## MgZnGa (I4mm)
MACE-MPA-0 (machine-learned potential) results
remark: without LO-TO splitting
maximum zone-center phonon frequency (no LO-TO splitting): 224 cm-1

## CaCo2SiSb (I4mm), -1.2% biaxial strain in the (001) plane
HSE results
remark: without LO-TO splitting
maximum zone-center phonon frequency (no LO-TO splitting): 400 cm-1

## Cd2Be2S3Se (R3m)
r²SCAN results
remark: without LO-TO splitting
maximum zone-center phonon frequency (no LO-TO splitting): 614 cm-1

## TaRuZnNi (Pmmm)
GGA-PBEsol results
remark: without LO-TO splitting
maximum zone-center phonon frequency (no LO-TO splitting): 259 cm-1

## BeMgGe2As4 (I-42m)
r²SCAN results
remark: without LO-TO splitting
maximum zone-center phonon frequency (no LO-TO splitting): 505 cm-1

## SnGe4C (I-4m2), at 2 GPa
r²SCAN results
remark: without LO-TO splitting
maximum zone-center phonon frequency (no LO-TO splitting): 506 cm-1

## Rb2NaAgTiSe4 (C222), under an applied pressure of 8 GPa
r²SCAN results
remark: without LO-TO splitting
maximum zone-center phonon frequency (no LO-TO splitting): 378 cm-1

## K2SnGeBr6 (R3), on the lattice of Ag2SnGeBr6
r²SCAN results
remark: doubtful: this method may have relaxed the cell to another structure than the given one; without LO-TO splitting
maximum zone-center phonon frequency (no LO-TO splitting): 186 cm-1